Within r²SCAN, Ir$_{2}$MnSi [I4/mmm] is found to have a volume of 13.4 Å3/atom.